We ran r2SCAN on MnCuAl2 (space group P4/mmm) and found that its magnetisation is 0.62 T and its spin polarisation at Fermi level is -24 %.